Simulation summary

| formula | symmetry | system | method | remark | frequency below which phonons contribute 50% of κ_L [THz] | phonon mean free path at 50% cumulative thermal conductivity [nm] |
|---|---|---|---|---|---|---|
| C (carbon) | #227 | tungsten on a lattice site, neutral, 2 unpaired electrons, 1e20 defects/cm³, 300 K, relaxation-time approximation | HSE06 (partly with r2SCAN force constants) + T-matrix and Boltzmann transport | the same calculation in r2SCAN missed its lab check; leaves out scattering by the defect's spin or reorientation; from a small supercell, whose images affect the defect strongly | 12 | 130 |
| beta-silicon carbide | - | magnesium interstitial, charge +2, no free-carrier scattering, 1e20 defects/cm³, 300 K, relaxation-time approximation | PBEsol (partly with r2SCAN force constants) + T-matrix and Boltzmann transport | the same calculation in r2SCAN missed its lab check on dopants that give free carriers; the defect's scattering is probably a little low; may not be converged in the phonon mesh | 3.4 | 950 |
| zincblende indium(III) phosphide | - | phosphorus vacancies, charge +1, no free-carrier scattering, 1e20 defects/cm³, 300 K, relaxation-time approximation | PBEsol (partly with r2SCAN force constants) + T-matrix and Boltzmann transport | the same calculation in r2SCAN missed its lab check on dopants that give free carriers; the defect's scattering is probably a little low; a lower structure may have been missed; this charge state may not be the stable one; rough, as an atom is too loosely held to be harmonic | 1.2 | 50 |
| c-boron phosphide | - | antimony at the boron position, neutral, 1e20 defects/cm³, 300 K, relaxation-time approximation | r2SCAN + T-matrix and Boltzmann transport | this method missed its lab check; rough, as its electronic state depends on the k-points | 5.7 | 100 |
| zincblende gallium(III) phosphide | #216 | phosphorus vacancies, charge +1, no free-carrier scattering, 1e20 defects/cm³, 300 K, relaxation-time approximation | HSE06 (partly with r2SCAN force constants) + T-matrix and Boltzmann transport | the same calculation in r2SCAN missed its lab check on dopants that give free carriers; the defect's scattering is probably a little low; a lower structure may have been missed; this charge state may not be the stable one; rough, as an atom is too loosely held to be harmonic | 1.8 | 67 |
| wurtzite AlN | P63mc | As on N's site, charge +2, 2 unpaired electrons, no free-carrier scattering, 1e20 defects/cm³, 300 K, relaxation-time approximation | r2SCAN + T-matrix and Boltzmann transport | this method missed its lab check on dopants that give free carriers; the defect's scattering is probably a little low; leaves out scattering by the defect's spin or reorientation; rough, as its electronic state depends on the k-points | 6.1 | 46 |
| zincblende aluminum antimonide | - | beryllium at the aluminum position, charge -1, no free-carrier scattering, 1e20 defects/cm³, 300 K, relaxation-time approximation | HSE06 (partly with r2SCAN force constants) + T-matrix and Boltzmann transport | the same calculation in r2SCAN missed its lab check on dopants that give free carriers; the defect's scattering is probably a little low | 1.6 | 320 |
| zincblende boron arsenide | - | zirconium at the boron position, charge +1, Zr relaxed off the site, no free-carrier scattering, 1e20 defects/cm³, 300 K, relaxation-time approximation | r2SCAN + T-matrix and Boltzmann transport | this method missed its lab check on dopants that give free carriers | 1.7 | 960 |
| beta-silicon nitride | - | iron at the silicon position, charge -1, 5 unpaired electrons, no free-carrier scattering, 1e20 defects/cm³, 300 K, relaxation-time approximation | HSE06 (partly with r2SCAN force constants) + T-matrix and Boltzmann transport | the same calculation in r2SCAN missed its lab check on dopants that give free carriers; the defect's scattering is probably a little low; leaves out scattering by the defect's spin or reorientation; this method makes the pure crystal's conductivity far too high | 3.2 | 420 |
| MgO (magnesia) | #225 | germanium at the magnesium position, neutral, 1e20 defects/cm³, 300 K, relaxation-time approximation | HSE06 (partly with r2SCAN force constants) + T-matrix and Boltzmann transport | the same calculation in r2SCAN missed its lab check | 6.1 | 30 |
| ZnInGaO4 (indium gallium zinc oxide) | #160 | oxygen vacancies, ordered model, (3 Ga + 1 Zn)-coordinated O site, charge +2, no free-carrier scattering, 1e20 defects/cm³, 300 K, relaxation-time approximation | PBEsol (partly with r2SCAN force constants) + T-matrix and Boltzmann transport | the same calculation in r2SCAN missed its lab check on dopants that give free carriers; the defect's scattering is probably a little low; the change in the bonds probably reaches beyond the atoms calculated; the real, disordered material conducts heat much less well; a lower structure may have been missed; this charge state may not be the stable one | 1.3 | 230 |
| zincblende gallium(III) arsenide | - | phosphorus interstitial, charge +1, no free-carrier scattering, 1e20 defects/cm³, 300 K, relaxation-time approximation | HSE06 (partly with r2SCAN force constants) + T-matrix and Boltzmann transport | the same calculation in r2SCAN missed its lab check on dopants that give free carriers; the defect's scattering is probably a little low; from a small supercell, whose images affect the defect strongly | 2.1 | 67 |
| zincblende aluminum arsenide | #216 | indium at the aluminum position, neutral, 1e20 defects/cm³, 300 K, relaxation-time approximation | HSE06 (partly with r2SCAN force constants) + T-matrix and Boltzmann transport | the same calculation in r2SCAN missed its lab check | 2.6 | 150 |
| zincblende GeSi | #216 | gold at the silicon position, ordered model, charge -1, no free-carrier scattering, 1e20 defects/cm³, 300 K, relaxation-time approximation | HSE06 (partly with r2SCAN force constants) + T-matrix and Boltzmann transport | the same calculation in r2SCAN missed its lab check on dopants that give free carriers; rough, as its electronic state depends on the k-points; the real, disordered material conducts heat much less well; the force constants are rough | 2.1 | 77 |
| β-gallia | - | oxygen vacancies, threefold (two tetrahedral Ga neighbors) O site, neutral, 1e20 defects/cm³, 300 K, relaxation-time approximation | HSE06 (partly with r2SCAN force constants) + T-matrix and Boltzmann transport | the same calculation in r2SCAN missed its lab check; a lower structure may have been missed; this charge state may not be the stable one | 2.1 | 75 |
| sapphire (aluminium oxide) | - | phosphorus at the oxygen position, charge -1, no free-carrier scattering, 1e20 defects/cm³, 300 K, relaxation-time approximation | HSE06 (partly with r2SCAN force constants) + T-matrix and Boltzmann transport | the same calculation in r2SCAN missed its lab check on dopants that give free carriers; the defect's scattering is probably a little low | 3.9 | 59 |